r²SCAN+U run on Rb3CoCl5 in I4/mcm finished: volume per atom = 30.6 Å3/atom
r²SCAN run on quaternary Heusler AlCoMnV in F-43m finished: volume per atom = 11.5 Å3/atom
HSE run on Ge2LiNa3O6 in C2/m finished: calculated smallest direct gap = 5.68 eV
r²SCAN run on C3N3NbTl in P-3m1 finished: net magnetic moment μ = 0.00 μB/atom